{"compound": "pyridine molecule adsorbed on bare Cu(110)", "system": "coverage 0.93 per nm², intact", "method": "r2SCAN+rVV10", "remark": "this method missed its lab check", "E_ad (negative values indicate attraction to the surface) [eV]": -1.40}
{"compound": "the reaction Mo(N(CH3)2)4(NH2)* + H* → Mo(N(CH3)2)3(NH2)* + HN(CH3)2* on Mo/N-terminated β-Mo2N(001)", "method": "harmonic transition-state theory on optB88-vdW//rev-vdW-DF2", "remark": "the same calculation in rev-vdW-DF2 missed its lab check on barriers", "log10 of the forward reaction rate per site in s⁻¹ at unit coverages and 200 °C": 1.1, "log10 of the forward reaction rate per site in s⁻¹ at unit coverages and 300 °C": 3.2, "log10 of the forward reaction rate per site in s⁻¹ at unit coverages and 400 °C": 4.7, "log10(k_rev/s⁻¹) at 300 °C, per site at unit coverages": -5.2}